Formula  Case  Theory  Density of states within about 0.4 eV of the Fermi level [states/eV per atom]  Spin polarisation near the Fermi level [%]  Net spin moment of the cell [μB]  Largest spin moment on one atom [μB]
L12 VPt3  Cr_Pt, 1 out of 24  HSE06 hybrid DFT  0.440  30.57  17.1  3.439